transition-state theory on ωB97M-V//r2SCAN+rVV10 run on α-cristobalite SiO2(101) terminated by 4.9 non-geminal single silanol groups per nm², reaction O-H* + Ni(dmap)2 → O-Ni(dmap)* + Hdmap (first ligand exchange; dmap = 1-dimethylamino-2-propoxo), 1.63 nm² simulation cell (remark: r2SCAN+rVV10 missed its lab check on barriers; a lower path may exist; a spin crossing wasn't calculated; the products lie above the transition state) finished: log10 of the rate coefficient in s⁻¹ for crossing the barrier out of the adsorbed state at 100 °C = 11.3, log10 of the rate coefficient in s⁻¹ for crossing the barrier out of the adsorbed state at 200 °C = 11.7, log10 of the rate coefficient in s⁻¹ for crossing the barrier out of the adsorbed state at 300 °C = 11.9, log10 of the rate coefficient in s⁻¹ for crossing the barrier out of the adsorbed state at 400 °C = 12.1